DFT results

According to r²SCAN ΔSCF on r²SCAN+rVV10 geometries, a C atom (bonded to 2 H, O and C; one of 3 alike) of intact adsorbed Al(OEt)3 on hydroxylated α-cristobalite SiO2(101) (single silanols, 4.9 OH/nm²) (coverage 0.61 per nm²) (remark: its lab check passed, but had no case like this) has a core-level C 1s binding energy (from the vacuum level of the adsorbate-free surface, calibrated to one measured line) of 291.70 eV.